Calculated properties

| formula | space group | method | density of electronic states g(E) within roughly 0.4 eV on either side of the Fermi level [states/eV per atom] | spin polarisation in the vicinity of the Fermi level [%] | maximum spin magnetic moment on a single atom [μ_B] |
|---|---|---|---|---|---|
| Fe2NiRhGe8 | Immm | DFT-PBEsol | 0.390 | 17.48 | 0.721 |